Simulation summary

the first transition state in the aqueous cleavage of the Si-O bond of Si(OSiH3)2(CH3)-OSiH3 (a cluster model of a low-k organosilicate) by HF2⁻ with NH4⁺ (3 further explicit waters, etchant at 1 mol/L, its parts already together, associative path; at this point: Si-F forms) was studied in B3LYP-D4/C-PCM, where its Si-O distance (bond to the leaving group) equals 1.723 Å, its magnitude of the imaginary frequency equals 101 cm-1, its Si-F distance (forming bond) equals 2.133 Å and its angle between the forming bond and the bond to the leaving group equals 177 degrees.

Within r2SCAN, the point defect F_{N} in hexagonal GaN (total spin moment of 1 μB in the +1 charge state and 0 μB in the 0 charge state) (remark: one charge is never the lowest (negative U)) is found to have a mass-weighted displacement ΔQ between the charge states (+1/0) of 5.11 amu^½ Å and a largest displacement of an atom between the charge states (+1/0) of 0.47 Å.

A Zn atom (bonded to 4 O; 3.42 Å from the defect) at interstitial H (charge -1; as H on metal; nearest metals Zn at 1.6 Å, Zn at 1.9 Å, Zn at 2.1 Å, Zn at 2.3 Å and Zn at 3.0 Å) in a-In–Ga–Zn–O with cation ratio In:Ga:Zn = 2:1:3 was studied in r2SCAN (remark: such values missed their lab check; a learned potential made the glass; usually not the lowest form at this charge), where its quadrupole coupling C_Q of ⁶⁷Zn equals -15.4 MHz and its field-gradient asymmetry η equals 0.80.

An In atom (bonded to 4 O at 2.04 to 2.12 Å) in a-In2O3 (defect-free, melt-quenched sample 3) was studied in r2SCAN with semicore states (remark: such values missed their lab check, which had only other elements; a learned potential made the glass), where its quadrupole coupling C_Q of ¹¹⁵In equals 207 MHz.